First-principles data

aqueous conversion of [Zr(H3SiO4)2(OH)2(H2O)3] (pentagonal bipyramidal, singlet, ligand bound by 2 O, protonated at O ×6) to [Zr(H3SiO4)2(OH)2(H2O)2] (octahedral, singlet, ligand bound by 2 O, protonated at O ×6), balanced by liquid water; ligand, in any protonation state: silicate; PBE0-D3(BJ)/SMD//B3LYP-D4 with no outer waters (remark: not checked against measurements); standard-state Gibbs free energy change (25 °C): -24.4 kJ mol⁻¹
isolated neutral Ne–Sb diatomic system, classical trajectories on the repulsive branch of the lowest potential curve found, at the stated c.m. energy; scalar-relativistic CCSD(T) (remark: not checked against measurements); momentum-transfer cross section at 100 eV: 3.46 Å²; momentum-transfer cross section at 300 eV: 2.10 Å²; momentum-transfer cross section at 1000 eV: 1.02 Å²; momentum-transfer cross section at 3000 eV: 0.478 Å²
monoclinic HfO2, Au_Hf defect, charge -2, spin 1/2, about C1 symmetry, nucleus: O with 4 Hf at 2.10 to 2.29 Å, 4.47 Å from the atom with the most spin; HSE06; ¹⁷O principal hyperfine coupling constant (smallest in magnitude): -3.69 MHz; ¹⁷O principal hyperfine coupling constant (middle by magnitude): -3.74 MHz; ¹⁷O principal hyperfine coupling constant (largest in magnitude): -8.75 MHz; core spin-polarisation contribution to A_iso(¹⁷O): 1.24 MHz
amorphous InGaZnO_x (In/Ga/Zn molar ratio 2/1/1), In atom (bonded to 5 O; to 6 O without the defect; 3.22 Å from the defect) at interstitial H (charge +1; as a hydroxyl; nearest metals Ga at 2.5 Å, In at 2.6 Å, In at 2.6 Å, Zn at 2.8 Å and In at 2.9 Å); r²SCAN (remark: not checked against measurements; a learned potential made the glass; without the cell's charged background, about 0.2 eV higher per unit of positive charge; with the core hole its sign may differ); In 1s XPS binding energy shift (initial-state approximation) referenced to the mean of all In sites in the defect-free film: 0.35 eV; defect-induced initial-state shift in the In 1s binding energy of the same atom: 0.08 eV
the gas-phase dissociative electron attachment e⁻ + TaMe5 → TaMe4⁻ + CH3; PBE0-D3(BJ)//ωB97X-D3(BJ) (remark: not checked against measurements); thermodynamic threshold (T = 0 K): 2.18 eV
pristine aluminum (111) substrate, Cl atom (bonded to Al of the surface) of the adsorbed product of the step MoOCl4 → MoOCl3* + Cl*, surface coverage 0.91 nm⁻²; RPBE ΔSCF on r2SCAN+rVV10 geometries (remark: not checked against measurements; the product may have lower forms); ΔBE(Cl 2p3/2) vs. Cl bonded to Mo in MoOCl4(g) (adsorbate-free surface work function Φ added): -3.74 eV
bare NiAl (110) substrate, N atom (bonded to 2 C and Ti; one of 2 alike) of intact adsorbed Ti(NMe2)4, surface coverage 1.08 nm⁻²; RPBE ΔSCF on r2SCAN+rVV10 geometries (remark: not checked against measurements; the hole is probably overscreened in this small cell); N 1s core-level shift (CLS) from N bonded to 2 C and one Ti in an isolated TDMAT molecule, referred to the vacuum level by adding the adsorbate-free slab's work function: 0.07 eV
Cu in Fm-3m, free-standing (111) slab, 0.83 nm thick,, thickness 4 ML, temperature 300 K, current direction [1-21]; PBEsol on rescaled r2SCAN geometries (remark: not checked against measurements); ballistic conductance per unit width at E − EF = -0.2 eV: 12.0 G₀/nm; ballistic conductance per unit width at E − EF = -0.1 eV: 12.1 G₀/nm; ballistic conductance per unit width at E − EF = +0.1 eV: 12.5 G₀/nm; ballistic conductance per unit width at E − EF = +0.2 eV: 12.6 G₀/nm
ZnGaInO4 in P2/m, Cr_Ga defect, cation-ordered cell, M = 2 μB at charge +1, M = 3 μB at charge 0; HISS (remark: such values missed their lab check); vertical emission energy for recombination of a conduction band electron with the defect in charge state +1: 0.36 eV; E_opt (vertical), electron photoionization to the conduction band from charge 0: 3.39 eV; vertical emission energy for radiative hole capture at charge state 0: 0.66 eV; vertical absorption energy for exciting a valence band electron to the defect at charge +1: 3.68 eV
clean Ge(001) 2×1, reaction BH3(g) → BH2* + H* (dissociative adsorption) at the two atoms of one dimer (bare Ge and bare Ge), cell cross-section 2.56 nm² parallel to the surface; r2SCAN+rVV10 (remark: not checked against measurements; other bonds change too); energy change on going from the separated reactants to the product: -1.51 eV
alpha-quartz SiO2 in P3221, Cd on Si's site, in its lowest form at each charge; HSE06 (remark: not checked against measurements); algebraically smallest eigenvalue of Pij, the elastic dipole tensor, in the -2 charge state with EF at the valence-band edge (positive if the crystal expands): 0.4 eV; median eigenvalue of Pij for q = -2 and EF = Ev (positive = lattice expansion): 2.5 eV; highest principal component of the elastic dipole tensor, P_max (charge state -2, Fermi level at the valence band maximum, positive for expansion of the host): 11.1 eV
reaction IrO(EtCp)* → Ir(EtCp)* + O* on Ir(111); optB88-vdW//rev-vdW-DF2 (remark: the same calculation in rev-vdW-DF2 missed its lab check); energy barrier for the surface reaction from the adsorbed initial state: 0.37 eV
polar orthorhombic (Pca21) Hf0.5Zr0.5O2 with Ti on 3.12% of the cation sites, stress-free, one quasi-random Zr16Hf15TiO64 cell, single domain, axis 1 the long one and 3 along the polarization as counted from fluorite; HSE06 (remark: not checked against measurements); elastic constant C44: 92 GPa; elastic constant C55: 80 GPa; elastic constant C66: 125 GPa
elementary reaction Ta(NH)Cl4* + H* → Ta(NH)Cl3* + HCl* on ε-TaN(10-11) with N termination; r2SCAN+rVV10//rev-vdW-DF2 (remark: the same calculation in rev-vdW-DF2 missed its lab check; a bond is so stretched that an adsorbate may be little more than its pieces; the barrier may be far too high, as the path may not begin at the reactant's lowest pose; only an estimate, as no saddle converged; a reactant or product has no intact minimum); activation energy relative to the separately adsorbed reactants: 2.56 eV
the reaction Mo(Cp)* → Mo(cyclo[CCHCHCHCH])* + H* on Si-terminated hexagonal MoSi2(10-11); optB88-vdW//rev-vdW-DF2 (remark: this method puts whole depositions too far uphill); ΔrE for separately adsorbed species: 0.08 eV
clean (110) surface of molybdenum, reaction MoO2Cl2 → MoO2Cl2* (between the inhibitors) at a full inhibitor layer of pivalic acid (bound by tBuCOOH → C5H9O* + O* + ½ H2; 2.6 per nm²), 1.54 nm² supercell, gas pressure 10 Pa; transition-state theory on optB88-vdW//r2SCAN+rVV10 (remark: not checked against measurements; from a constrained structure, not a true saddle; the inhibitors move aside, over an unknown barrier; the top may be a constrained point on the way into the layer; with estimated vibrations); log10[k(400 °C)/s⁻¹] for the adsorbed precursor state reacting: 8.8
aqueous-phase reaction of the OH⁻ anion with the cyclic silicon nitride cluster Si(OH)2NH(SiH2NH) that breaks the Si–N bond of Si(OH)2-NH, 1 M etchant, 3 more waters treated explicitly, direct channel with no intermediate adduct, distinct from the lowest-lying path found; DLPNO-CCSD(T)/CBS//B3LYP-D4 plus ωB97M-V/SMD solvation (remark: this method missed its lab check; ωB97M-V's Si-N barriers are far below those from measured etch rates); largest free energy barrier at 25 °C measured from the reactants or any preceding minimum: 55.8 kJ mol⁻¹
Pt-site Re in free-standing 1T-PtSe2 single layer; HSE06 (remark: such sites, shapes and spins missed their lab check); M_tot (spin only, q = +1): 2 μB; shortest Re–Se bond length, charge state +1: 2.44 Å; Bader net charge on rhenium in charge state +1: 1.08 e; M_tot (spin only, q = 0): 3 μB; shortest Re–Se bond length, charge state 0: 2.55 Å; Bader net charge on rhenium in charge state 0: 1.14 e
the gas-phase reaction CCl2 → CCl + Cl; a collision-limit estimate on ωB97M(2)//PBE0-D3(BJ) (remark: not checked against measurements); upper bound on log10(k∞/s⁻¹) at 200 °C: -19.2; upper bound on log10(k∞/s⁻¹) at 300 °C: -13.0; upper bound on log10(k∞/s⁻¹) at 400 °C: -8.7
Si3N4(0001) (β phase) covered by NH2 at 6.0 per nm² and NH at 6.0 per nm², etch step (*N)2(*NH)SiF + CH2F2(g) → (*N)2SiF2 + *NH(CH2F) (CH2F2 breaking the Si-N back bond (to *NH)), simulation cell with a 1.50 nm² cross-section parallel to the surface; r2SCAN+rVV10 (remark: other bonds change too); difference in zero-point vibrational energy between the product and the separated reactants: 0.07 eV
gaseous Rh(SiHCl2)(PF3)2; ωB97X-D3(BJ); μ: 2.56 D
in-plane N_Te + V_Te pair in a suspended 2H-MoTe2 monolayer; rev-vdW-DF2 (remark: such values missed their lab check); (0/+) defect level above the top of the valence band: -0.15 eV; donor ionization energy (0/+): 1.26 eV; defect level ε(+1/0) with respect to the vacuum level: -5.23 eV; acceptor ionization energy (−/0): 0.47 eV; (−/0) defect level below the bottom of the conduction band: 0.63 eV; defect level ε(0/-1) with respect to the vacuum level: -4.61 eV
amorphous In-Zn oxide (In:Zn = 1:1), O atom (bonded to 2 In and 2 Zn; 3.19 Å from the defect) at an O vacancy holding one H (charge -1; as H on metal; the missing O was bonded to 2 In and 1 Zn; nearest metals In at 1.6 Å, In at 1.8 Å, Zn at 2.3 Å, In at 3.2 Å and In at 3.3 Å); r²SCAN (remark: not checked against measurements; a learned potential made the glass; the structure isn't a minimum in HSE06; it may ionize in a larger cell; metals trap two of the electrons, and in HSE06 such forms are almost never as stable as charge +1; without the cell's charged background, about 0.2 eV higher per unit of positive charge; with the core hole its sign may differ); O 1s XPS binding energy shift (initial-state approximation) referenced to the mean of all O sites in the defect-free film: 0.12 eV; defect-induced initial-state shift in the O 1s binding energy of the same atom: -0.12 eV
gas-phase ion-pair formation e⁻ + GaBr3(py) → GaBr3⁻ + pyridine⁺ + e⁻, py: pyridine; B2GP-PLYP-D3(BJ)//ωB97X-D3(BJ) (remark: not checked against measurements); thermodynamic threshold (T = 0 K): 8.66 eV